Calculated properties

Q: What does DFT (r2SCAN) give for the Nd3Ni3Bi4(321) surface [I-43d, No. 220] (spin-restricted)?
A: The E_surf is 1.0 J/m^2.

Task: estimate the r2SCAN+rVV10 result for the (103) surface of ZnInGaS4 [I-4].
Answer: E_surf 0.8 J/m^2